At the r²SCAN+rVV10 level, the etch step Br2(g) → Br (on a further Br) + Br (on the site's neighbour Br and a further Br), with none of the surface's bonds parted (the first reaction of Br2 near the Ge-Ge back bond of (*Ge)3GeBr) on bromine-terminated germanium (111) with one Ge-Br bond per top-layer atom (simulation cell of 1.25 nm²) shows a ΔZPE‡ (relative to the adsorbed state) of 0.00 eV, a ZPE correction to the transition-state energy relative to the separated reactants of 0.00 eV, a ZPE correction to the reactant adsorption energy of 0 eV and a change in zero-point energy from the separated reactants to the product of 0.01 eV.